First-principles data

With r²SCAN+U, we obtain for Li2Fe3MoO6 (space group Cm) a net spin moment of 0.00 μB per atom.
Calculations on orthorhombic CuC4N3 (space group Ima2) with r2SCAN yield a calculated band gap of 2.81 eV.
With r²SCANh, we obtain for cubic SnBaO3 a calculated band gap of 2.54 eV. Experiment gives it a band gap of 3.0 eV (cubic perovskite, indirect, approximate).
With r²SCAN+rVV10, we obtain for K4VI6 (space group Im-3m) a formation energy per atom of -1.40 eV/atom.